Calculated properties

| Formula | Space group | Case | Theory | Result |
|---|---|---|---|---|
| orthorhombic Fe1 La2 Ru1 Si4 | Amm2 | neutral Ru-on-Fe antisite (Ru(Fe)), supercell of 32 atoms | r2SCAN | density of states N(E) averaged over approximately EF ± 0.4 eV 0.503 states/eV per atom |
| hexagonal Cu1 Ge2 La2 Pd1 | P-6m2 | - | PBEsol | density of states N(E) averaged over approximately EF ± 0.4 eV 0.669 states/eV per atom |
| Sr2PdGa10 | I4/mmm | Na substituting for Sr, 1 in 4 | r2SCAN | energy of substitution 1.63 eV |
| rhombohedral Co3 Pt1 Rh1 (11-20) | R3m | 7.8 Å thick layer | r2SCAN+rVV10 | work function Φ 4.69 eV |
| monoclinic La2 Nb1 O8 Ta1 | C2 | neutral interstitial Ar (Arᵢ), supercell of 24 atoms | HSE06 | computed largest spacing between adjacent energy levels near the Fermi level 4.927 eV; computed gap between the highest occupied and lowest unoccupied levels 4.927 eV |
| hexagonal K1 P1 Zn1 (11-20) | P6₃/mmc | 4.0 Å thick layer | HSE06 | E_vac − E_CBM 1.31 eV |
| trigonal Al3 Ca3 Ge2 Zn1 | P31m | Cu-for-Ge substitution (Cu(Ge)), on 1 of 6 sublattice sites | PBEsol | energy of substitution 1.19 eV |
| NaBH3 | P-1 | (010) surface, 12.7 Å film | LDA | VBM depth below vacuum 4.96 eV |